First-principles data

Calculations on Mg2Zn3CdS2Se4 [P1] (-3% biaxial strain in the (100) plane) with HSE06 yield a computed band gap Eg of 2.81 eV. With QSGW, we obtain for MgSnO3 [R-3c] a computed band gap Eg of 5.31 eV. Experimentally, MgSnO3 (phase not stated) has an optical gap of 3.38 eV (film, direct allowed, spray-deposited from 1:1 Mg:Sn solution, annealed at 500 C, Tauc plot). Calculations on Cd3SeTe2 [Immm, orthorhombic] with HSE06 yield a computed band gap Eg of 0.00 eV. With PBEsol, we obtain for Si3O4 [Pbam] a computed band gap Eg of 0.00 eV.